HgIn4SeTeS (Pm), 2 + 2 superlattice | DFT-r2SCAN | average distance between Te and its 6 nearest neighbours 3.143 Å | average distance between S and its 6 nearest neighbours 2.924 Å